Simulation summary

At the first-order quasi-harmonic phonons in HSE06 (with r²SCAN's k-mesh correction) level, Cs$_{2}$MgS$_{2}$ (Ibam) shows a fraction of the positive contribution to thermal expansion canceled by modes with negative Grüneisen parameters at 300 K (HSE06) of 0.00 %.